Simulation summary

When an In4IrSc5(100) slab (P4/mmm) (IrIn4 termination above 5 Sc) is calculated with r²SCAN, the work function is 4.15 eV.